Sc<sub>5</sub>Al<sub>3</sub>N<sub>8</sub> (P2/m, no. 10), Pm ordered phase, 54% dissimilar pairs by optB88-vdW (remark: doubtful: it includes the strain energy of another functional's geometry) → energy per atom referenced to the Pm-ordered phase with 33% unlike pairs 52.59 meV atom⁻¹